{"formula": "wurtzite-derived zinc silicon nitride", "case": "+1% biaxial strain in the (001) plane, other dimensions held", "xc": "PBE+D3(BJ)+U", "calculated minimum direct energy gap [eV]": 4.170}
{"formula": "ordered Sc0.25Ga0.25Al0.5N", "sg": "P-42m", "xc": "PBE", "harmonic mean of the directional hole effective masses [m₀]": 2.611}